Formula  Case  Method  Remark  Result
Cd-substituted Si (Fd-3m, dopant site fraction 3.12%, dopant density 1.5×10²¹ cm⁻³)  periodic array of neutral dopants, at the undoped r2SCAN lattice, no spin-orbit coupling  TASK on r2SCAN geometries  not checked against measurements; its carriers are neither clearly free nor bound  host-core-aligned shift of the conduction band minimum (CBM) with doping 0.178 eV; spectral weight P$_{Km}$(k) of the conduction band edge state 94 %; atom-projected weight of Cd at the conduction band edge E$_{C}$ 3.2 %
4H-SiC (P63mc) with Zn on 1.56% of the Si sites (7.6×10²⁰ cm⁻³)  periodic array of neutral dopants, site beside 4 C (hexagonal), at the undoped r2SCAN lattice, site symmetry 3m, no spin-orbit coupling  TASK on r2SCAN geometries  not checked against measurements; another form is close in energy, and other methods may prefer it  host-core-aligned shift of the conduction band minimum (CBM) with doping 0.075 eV; spectral weight P$_{Km}$(k) of the conduction band edge state 98 %; atom-projected weight of Zn at the conduction band edge E$_{C}$ 0.6 %; E$_{c}$(minority spin) − E$_{c}$(majority spin) 0.011 eV
Zn2SnO4 (P4122) with W on 12.5% of the Zn sites (3.1×10²¹ cm⁻³)  periodic array of neutral dopants, site beside 6 O, at the undoped r2SCAN lattice, site symmetry 2, no spin-orbit coupling  LAK on r2SCAN geometries  not checked against measurements  host-core-aligned shift of the conduction band minimum (CBM) with doping -0.049 eV; spectral weight P$_{Km}$(k) of the conduction band edge state 66 %; atom-projected weight of W at the conduction band edge E$_{C}$ 18 %; E$_{c}$(minority spin) − E$_{c}$(majority spin) 0.041 eV
Hg-doped GaN (P63mc, 1.39% of Ga sites substituted, 6.1×10²⁰ cm⁻³)  periodic array of neutral dopants, at the undoped r2SCAN lattice, no spin-orbit coupling  TASK on r2SCAN geometries  not checked against measurements; its carriers are neither clearly free nor bound  host-core-aligned shift of the conduction band minimum (CBM) with doping -0.027 eV; spectral weight P$_{Km}$(k) of the conduction band edge state 99 %; atom-projected weight of Hg at the conduction band edge E$_{C}$ 1.8 %; E$_{c}$(minority spin) − E$_{c}$(majority spin) 0.018 eV